At the rVV10 level, Mo2NbS8W (No. 187) shows a wavenumber of the lowest-lying optical phonon at the Brillouin zone centre (negative if imaginary) of 17.52 cm^-1.

According to SevenNet-l3i5 (machine-learned potential), In2GaAlSb4 (R3m) has a wavenumber of the lowest-lying optical phonon at the Brillouin zone centre (negative if imaginary) of 25.70 cm^-1.

At the DFT-LDA level, Sn2CGe (P-4m2) (at 3 GPa) shows a wavenumber of the lowest-lying optical phonon at the Brillouin zone centre (negative if imaginary) of 79.20 cm^-1.

At the PET-OMat-S (machine-learned potential) level, Co3Ni2Ru3 (No. 25) shows a wavenumber of the lowest-lying optical phonon at the Brillouin zone centre (negative if imaginary) of 74.51 cm^-1.

According to MACE-MPA-0 (machine-learned potential), BaCaO6Zr2 (No. 38) has a wavenumber of the lowest-lying optical phonon at the Brillouin zone centre (negative if imaginary) of -93.07 cm^-1.

According to GGA-PBEsol, B4 OZn (+1.5% (0001) biaxial strain) has a wavenumber of the lowest-lying optical phonon at the Brillouin zone centre (negative if imaginary) of 91.48 cm^-1.

According to PET-OMat-S (machine-learned potential), PbSeSnTe (No. 160) (-3.6% (0001) biaxial strain) has a wavenumber of the lowest-lying optical phonon at the Brillouin zone centre (negative if imaginary) of 51.65 cm^-1.

According to GGA-PBEsol, AlAs2In2Sb (No. 156) (at a pressure of 2 GPa) has a wavenumber of the lowest-lying optical phonon at the Brillouin zone centre (negative if imaginary) of 27.96 cm^-1.

According to SevenNet-l3i5+D3(BJ) (machine-learned potential), AgO2Sb (No. 99) has a wavenumber of the lowest-lying optical phonon at the Brillouin zone centre (negative if imaginary) of 81.98 cm^-1.

At the r²SCAN level, Ge2Ir3La (No. 191) (uniaxial ε_[1-100] = +3%, ε⊥ = 0) shows a wavenumber of the lowest-lying optical phonon at the Brillouin zone centre (negative if imaginary) of 44.03 cm^-1.

At the r²SCAN level, hcp Cu shows a wavenumber of the lowest-lying optical phonon at the Brillouin zone centre (negative if imaginary) of 111.4 cm^-1.

According to GGA-PBE, AsSSe2Tl3 (No. 8) ([001] axis strained uniaxially by -0.8%) has a wavenumber of the lowest-lying optical phonon at the Brillouin zone centre (negative if imaginary) of 23.48 cm^-1.

At the r²SCAN level, GaIn3Se4 (No. 121) shows a wavenumber of the lowest-lying optical phonon at the Brillouin zone centre (negative if imaginary) of -42.44 cm^-1.

At the GGA-PBEsol level, Hg3S2Te (No. 156) shows a wavenumber of the lowest-lying optical phonon at the Brillouin zone centre (negative if imaginary) of 16.23 cm^-1.

At the DFT-LDA level, MgZnO2 (P-4m2) shows a wavenumber of the lowest-lying optical phonon at the Brillouin zone centre (negative if imaginary) of 185.1 cm^-1, a mean electronic dielectric constant ε∞ of 3.758 and a directionally averaged long-wavelength refractive index of 1.938.

According to SevenNet-l3i5 (machine-learned potential), MgCuP (Pnma) (+2% biaxial strain in the (100) plane, other dimensions held) has a wavenumber of the lowest-lying optical phonon at the Brillouin zone centre (negative if imaginary) of 56.15 cm^-1.